formula  system  method  remark  result
β-Si₃N₄(0001) with NH₂ at 6.0 × 10¹⁴ cm⁻² and NH at 6.0 × 10¹⁴ cm⁻²  reaction N-Si(SiCl3)(NH2)2* + NH3 → N-Si(NH2)3* + SiHCl3 (co-reactant's ligand exchange; following N-H* + Si2Cl6 → N-Si(SiCl3)Cl2* + HCl and then N-Si(SiCl3)Cl2* + NH3 → N-Si(SiCl3)Cl(NH2)* + HCl and then N-Si(SiCl3)Cl(NH2)* + NH3 → N-Si(SiCl3)(NH2)2* + HCl; the grafted Si is bonded to one NH of the surface; SiCl3 = trichlorosilyl), 1.50 nm² supercell  r2SCAN+rVV10  -  length of the new Si-N bond in the product 1.71 Å
otherwise clean InN(101̄0) surface  reaction SiH4(g) + NH2* → NH(SiH3)* + H2(g) (exchange with a surface group; the molecule's Si atom gives one of its own H atoms to the leaving group, and takes the surface's) at a surface In atom, neighbouring N capped by H, 1.61 nm² simulation cell  r2SCAN+rVV10  the surface rearranged as it relaxed  length of the new Si-N bond in the product 1.68 Å; length of the new Si-H bond in the product 1.48 Å